Cr$_{2}$NiIr$_{2}$ (C2/m) was studied in r2SCAN, where its field gradient Vzz (Cr) equals -0.55 ×10²¹ V/m², its field gradient's asymmetry (Cr) equals 0.69, its quadrupole coupling size (Cr) equals 2.01 MHz, its highest NQR line (Cr) equals 1.08 MHz, its field gradient Vzz (Ni) equals 1.66 ×10²¹ V/m² and its field gradient's asymmetry (Ni) equals 0.41.

Within HSE06, MgZrIrIn (F-43m) is found to have a theoretical least direct gap of 1.82 eV, a theoretical band gap with spin-orbit coupling of 1.11 eV and a theoretical least direct gap with spin-orbit coupling of 1.77 eV.

Within r2SCAN shifted to the HSE06 gap, Gd-211 (Gd211) is found to have an onset of direct absorption at 1 per μm of 3.74 eV, a theoretical onset above band gap of 0.11 eV, an onset of direct absorption at 10 per μm of 3.74 eV, a direct absorption at 589 nm of 0.00 per μm and an efficiency of an ideal solar cell 0.5 μm thick by direct absorption of 0.4 %.

Within r2SCAN+rVV10, Bi$_{3}$S$_{4}$ (C2/m) is found to have a theoretical band gap with spin-orbit coupling of 0.00 eV.

YMg$_{2}$Al$_{5}$ (I4/mmm) was studied in r2SCAN, where its formation energy equals -0.17 eV per atom.

wadeite-type Rb$_{2}$ZrSi$_{3}$O$_{9}$ was studied in r2SCAN, where its volume equals 14.8 Å³ per atom.

Within r2SCAN, PdSn2 (I41/acd) is found to have a shear modulus of 30.4 GPa, a Young's modulus of 82.3 GPa, a Poisson ratio of 0.35, a density of 8.72 g/cm³, a hydrostatic bulk modulus of 92.0 GPa and a universal anisotropy index of 0.49.

Within r2SCAN+rVV10, C$_{10}$H$_{10}$ClCrNO$_{3}$ (P-1) is found to have an electron density of states mass of 19 m_e, an effective density of conduction states at 300 K of 2.1e+21 per cm³, a distance to the next conduction band of 0.00 eV, a hole mass of 18 m_e, a hole density of states mass of 12 m_e and an effective density of valence states at 300 K of 1.1e+21 per cm³.

The 151Eu Mössbauer resonance in C₁₄H₁₁EuN₂O₁₁ (P1̄) was studied in r2SCAN+rVV10, where its isomer shift against EuF3 (Eu) equals 1.0 mm/s.

Rb$_{3}$CeAc$_{2}$S$_{6}$ (C2/m) was studied in r2SCAN+rVV10, where its electron mass (at 6° from a) equals 9.5 m_e, its electron mass (along b) equals 9.9 m_e and its electron mass (at 6° from the normal to the ab plane) equals 17 m_e.

Within r2SCAN+rVV10, Pu2SeS2 (Immm) is found to have a formation energy of -1.98 eV per atom.

TaAl$_{10}$ (Fd-3m) was studied in r2SCAN, where its absorption of a small sphere in water (400 to 700 nm) equals 9.2 μm²/μm³ and its absorption of a small sphere in water (700 to 1350 nm) equals 2.7 μm²/μm³.

Within r2SCAN, Ag$_{2}$CuSn (F-43m) is found to have a formation energy of 0.12 eV per atom.

Within r2SCAN, Cu$_{5}$AgAu$_{2}$ (Pbam) is found to have an interband ε2 (0.5 eV) of 68, an interband ε2 (0.75 eV) of 31, an interband ε2 (1 eV) of 12, an interband ε2 (1.25 eV) of 5.1, an interband ε2 (1.5 eV) of 2.6 and an interband ε2 (2 eV) of 6.9.

Ca$_{3}$VI$_{8}$ (R-3m) was studied in HSE06, where its theoretical least direct gap equals 3.92 eV and its theoretical band gap with spin-orbit coupling equals 3.89 eV.

HgMoCl$_{5}$ (P-1) was studied in HSE06, where its sizes of the largest moments within atomic spheres (Mo) equals 2.00 μB.

Within r2SCAN, Th2C3 (I-43d) is found to have a reflectance (450 nm) of 55 %, a reflectance (550 nm) of 48 %, a reflectance (633 nm) of 44 % and a reflectance (650 nm) of 45 %.

Within r2SCAN+U+rVV10, MnH₂I₄ (P1̄) is found to have a mean electron effective mass of 1.80 electron masses.

Ba$_{2}$Sc$_{3}$Sn$_{4}$ (P2$_{1}$/c) was studied in r2SCAN, where its formation energy equals -0.71 eV per atom.

RbPrCr$_{2}$O$_{8}$ (P-3m1) was studied in r2SCAN, where its formation energy equals -2.35 eV per atom.

La$_{2}$Ni$_{4}$CuGe$_{3}$ (P-4m2) was studied in r2SCAN (remark: metallic, and in good metals electrons carry most of the heat), where its bulk over shear modulus equals 3.17, its longitudinal sound speed equals 4.68 km/s, its transverse sound speed equals 2.21 km/s, its mean sound speed equals 2.48 km/s, its Debye temperature equals 289 K and its minimum lattice thermal conductivity equals 0.77 W/(m K).

K$_{4}$HgP$_{2}$ (R-3m) was studied in r2SCAN+rVV10, where its nearest neighbours (Hg–P) equals 2.39 Å and its nearest neighbours (K–P) equals 3.20 Å.

Mg$_{4}$IrPt$_{2}$ (R-3m) was studied in r2SCAN, where its absorption of a small sphere in water (400 to 700 nm) equals 22 μm²/μm³ and its absorption of a small sphere in water (700 to 1350 nm) equals 4.3 μm²/μm³.

PbIF (P4/nmm) was studied in r2SCAN+rVV10, where its mean Bader basin volume (Pb) equals 22.4 Å³, its mean Bader basin volume (I) equals 43.1 Å³ and its mean Bader basin volume (F) equals 13.4 Å³.